Simulation summary

## Sc at the Cu(111)/β-Si3N4(0001) coincidence interface, substituting on the most open Cu site, one solute atom per 0.50 nm², matched at 9:1 surface cells, rotated by 0°, Si3N4 strained by -0.3% and -0.3%
r²SCAN results
remark: not checked against measurements; an idealized interface, with no sites tried inside the Si3N4; the solute relaxes over 1 Å off that site
E_seg vs. substitutional solute in bulk Cu (E_seg < 0: segregation favored): -1.04 eV

## zirconium at the asymmetric Σ9 (111)/(-1-15)[1-10] tilt boundary in face-centered cubic copper, solute swapped for a Cu atom 3.4 Å from the plane of the boundary, one per 1.00 nm² of boundary area
r²SCAN results
remark: this method missed its lab check
E_seg vs. substitutional solute in bulk Cu (E_seg < 0: segregation favored): -0.43 eV

## Re at the coincidence interface of Cu(111) with cubic (3C) SiC(111) terminated by Si, solute coverage 1 atom per 0.72 nm², 13:9 coincidence cell, 13.9° rotation, SiC strained -1.4% and -1.4%
r²SCAN results
remark: not checked against measurements; an idealized interface, with no sites tried inside the SiC
ΔE_seg for the most stable segregation site, bulk Cu substitutional reference (negative = attractive): -1.15 eV

## Ar at the Cu(111)/TiN(111) coincidence interface with N-terminated TiN, solute coverage 1 atom per 0.66 nm², 4:3 coincidence cell, 30° rotation, TiN strained -2.4% and -2.4%
RPBE results
remark: not checked against measurements; an idealized interface, with no sites tried inside the TiN
ΔE_seg for the most stable segregation site, bulk Cu substitutional reference (negative = attractive): -0.90 eV